Calculated properties

| Formula | Symmetry | Functional | Calculated minimum vertical band gap [eV] |
|---|---|---|---|
| Mg4NbPN6 | Cm | RS-DDH | 4.039 |